DFT results

When GaAl<sub>3</sub>Ta<sub>4</sub>B<sub>4</sub> (Cm, monoclinic) is calculated with r²SCAN, the mean distance from Al to its 9 nearest neighbours is 2.704 Å and the mean distance from Ga to its 9 nearest neighbours is 2.710 Å.